Computed values

Q: What does optB88-vdW give for orthorhombic WMo (space group No. 65) (remark: doubtful: it includes the strain energy of another functional's geometry)?
A: The energy per atom referenced to the Cmm2 structure is -3.1 meV atom⁻¹.